DFT results

Formula; Symmetry; Functional; Result
NiInIO6; P42nm; r²SCAN shifted to the HSE06 gap; "no(589 nm) 2.06; refractive index for 589 nm light polarised parallel to the c-axis 2.13"
As1 Au1 Pd4; C2/m; DFT-r2SCAN; "absorption cross section per particle volume (C_abs/V) for a small sphere immersed in water, 400 to 700 nm 18 μm²/μm³; absorption cross section per particle volume (C_abs/V) for a small sphere immersed in water, 700 to 1350 nm 4.3 μm²/μm³"